compound, symmetry, system, theory, remark, result
amorphous Ga-Zn oxide (Ga:Zn = 5:1), -, "Ga atom (bonded to 4 O at 1.83 to 1.88 Å), defect-free, quenched sample 4", LAK on r²SCAN geometries, such values missed their lab check; a learned potential made the glass, ⁷¹Ga QCC (C_Q) -14.5 MHz
amorphous InZnO_x (In/Zn = 1/2), -, "O atom (bonded to 4 Zn; 3.22 Å from the defect) at interstitial H (charge -1; as H on metal; nearest metals Zn at 1.7 Å, Zn at 1.7 Å, Zn at 2.6 Å, Zn at 2.7 Å and Zn at 2.9 Å)", DFT (r2SCAN), "not checked against measurements; a learned potential made the glass; usually not the lowest form at this charge; includes a lasting rearrangement of the glass; without the cell's charged background, about 0.2 eV higher per unit of positive charge; with the core hole its sign may differ", initial-state chemical shift of the O 1s binding energy from its mean in the defect-free film 0.09 eV; initial-state ΔBE(O 1s) vs. the same atom without the defect 0.11 eV
ordered GeSe0.25S0.75, No. 2, "Nb substituting for Ge (NbGe), alloy with ordered site occupancy, 2i crystallographic site with 3 adjacent sulfur atoms, 2.44 Å away on average", DD-RSH-CAM, less sure for a partly filled d or f shell, donor level (+/0) above Ev 0.47 eV; donor level (+/0) below Ec 1.10 eV; acceptor level (0/−) above Ev 1.32 eV; acceptor level (0/−) below Ec 0.25 eV
TaN, No. 189, "phosphorus trapped by the tantalum vacancy, most favorable of the nonequivalent Ta sites, P in 3-fold N coordination, counting the cost of creating the vacancy, chemical potentials of P from gaseous P2 and of Ta from its elemental phase", r²SCAN+rVV10 on rescaled r²SCAN geometries, not checked against measurements, solution energy without ZPE correction 3.22 eV; energy of solution corrected for zero-point vibrations using r2SCAN frequencies 3.26 eV
reaction Co(iPr-amd)2* + H* → Co(iPr-amd)* + HiPr-amd* on Co(0001), -, "HiPr-amd: N,N'-diisopropylacetamidine, iPr-amd: N,N'-diisopropylacetamidinate", optB88-vdW//rev-vdW-DF2, the same calculation in rev-vdW-DF2 missed its lab check; a lower minimum lies just before the saddle; DFT didn't follow the whole path, reaction barrier referenced to the separately adsorbed reactants 0.98 eV
(0001)-oriented α-quartz (SiO2) with surface fluorine at an areal density of 9.7 atoms/nm², -, "etch step (*O)2SiF2 + HF(g) + H2O(g) → (*O)SiF3 + *OH + H2O(g) (HF breaking the Si-O back bond, with H2O as the proton's relay), 1.44 nm² slab model", HSE06-D3(BJ)//r²SCAN+rVV10 with a CCSD(T) cluster correction, r2SCAN+rVV10 missed its lab check on barriers; a barrierless path may exist; the saddle may be that of another motion, "ΔE‡ relative to the adsorbed reactants 0.94 eV; saddle-point energy relative to the separated-reactant asymptote 0.29 eV; Ea,rev (from adsorbed products) 0.72 eV"
"wurtzite Al0.75Sc0.25N:C,O (2.08% C and 2.08% O on an anion-site basis)", -, "σ = 0, Al36Sc12CN46O SQS (one configuration), homogeneous P reversal, wurtzite → h-BN-like → inverted wurtzite", DFT (r2SCAN), not checked against measurements, "activation barrier for ferroelectric switching 124.7 meV per formula unit; E_reversed − E_initial (dopants fixed in place) 6.2 meV per formula unit; c-axis spontaneous polarization, half the polarization change on switching 113.5 μC cm⁻²"
wurtzite AlN, No. 186, "B-vacancy pair (BAl–VN), charge 0, spin 1/2, about Cs symmetry, nucleus: Al with 3 N at 1.90 to 1.92 Å, 3.34 Å from the atom with the most spin, mean of 2 alike", hybrid DFT (HSE06), the isotropic part lacks core polarization, ²⁷Al isotropic hyperfine coupling constant 4.69 MHz; axial part b of the aluminum-27 hyperfine interaction (A∥ = A_iso + 2b) 2.90 MHz
β-Si3N4, No. 176, "C-C pair (CN–CSi), ground-state configuration in each charge state", hybrid DFT (HSE06), not checked against measurements, "ΔV_rel (q = -3, EF = EV) 4.9 Å³; V_rel (q = -3, EF = CBM) -1.8 Å³; biaxial strain coefficient of the formation energy ((001) plane, tensile strain positive) in charge state -3, Fermi energy at the valence-band maximum -70 meV/%; strain derivative of the defect formation energy for uniaxial stress along [100] (tensile strain positive), charge state -3, EF at the VBM, minimum over defect orientations -103 meV/%; strain coefficient of the formation energy (tension positive) for uniaxial loading along [100] with free lateral relaxation, most positive over orientations, charge -3, Fermi level at EV 74 meV/%"
Ta4N5, No. 87, "Na in solid solution, element-rich limits at μi = μi(pure element) or where a vacancy formation energy reaches zero, other compounds neglected", optB86b-vdW on r²SCAN geometries, not checked against measurements; this route is in doubt, "activation energy for interstitial diffusion at equilibrium under Ta-rich conditions, referenced to the most stable site 5.64 eV; activation energy for interstitial diffusion at equilibrium under N-rich conditions, referenced to the most stable site 6.59 eV"
in-plane S diffusion at the Cu(111)/TiN(111) coincidence interface (N-terminated TiN), -, "4:3 supercell match, relative rotation 30°, with the strain (-2.4% and -2.4%) applied to TiN", RPBE, the same calculation in r2SCAN missed its lab check; an idealized interface, ΔE_sub of S relative to the most stable S state there 0.04 eV; excess energy of the S_Cu–V_Cu defect complex over the most favorable S state there 0.00 eV
the gas-phase dissociative electron attachment e⁻ + MoCl4(thf)2 → MoCl3(thf)2 + Cl⁻, -, thf: tetrahydrofuran, B2GP-PLYP-D3(BJ)//ωB97X-D3(BJ), not checked against measurements, thermochemical onset at 0 K -0.48 eV
gas-phase ion-pair formation e⁻ + MnCp(CO)2(NCMe) → Mn(CO)2(NCMe)⁺ (rearranged) + Cp⁻ + e⁻, -, NCMe: acetonitrile, ωB97M-V//ωB97X-D3(BJ), not checked against measurements, thermochemical onset at 0 K 7.24 eV
AlRu, No. 221, Os substituting for Ru (OsRu), DFT (r2SCAN), -, q_Bader(Os) -2.65 e; atomic magnetic moment of osmium 0 Bohr magnetons; relaxation volume 0.4 Å³; nearest Os–Al separation 2.60 Å; nearest Os–Ru separation 2.97 Å
Sn, No. 141, "tI4 β-Sn-type structure, tension along [100] under uniaxial stress", DFT (r2SCAN), "past the peak, where the crystal may have given way", strain energy at 5% tensile strain 11.6 meV per atom
"bare, unpassivated (001) surface of the C54 polymorph of TiSi2", -, "F atom (bonded to Ti of the surface; one of 3 alike) of reacted hexafluorobutadiene (split into C4F3 (on Si and Ti) and 3 × F (on Ti)), 0.64 nm⁻² coverage", r²SCAN ΔSCF on r²SCAN+rVV10 geometries, "not checked against measurements; the thin slab distorts; the surface is metastable, as it has a lower form; other products may be lower", "ΔEB(F 1s) + Φ(adsorbate-free surface), relative to the average over 6 F bonded to C in gaseous C4F6 -7.12 eV; initial-state part of the F 1s shift (relative to F bonded to C in gaseous C4F6, a mean over 6 such atoms, after adding the adsorbate-free surface's work function) -3.51 eV; final-state (screening) part of the F 1s shift (relative to F bonded to C in gaseous C4F6, a mean over 6 such atoms, after adding the adsorbate-free surface's work function) -3.61 eV"